Calculated properties

r2SCAN+rVV10 predicts that Os1 Ta4 Te2 W1 [P4mm] has an energy of formation of -0.1 eV/atom.

r2SCAN+U gives O5 Ti1 V2 [Cc] a net moment of 0.0 μB/atom.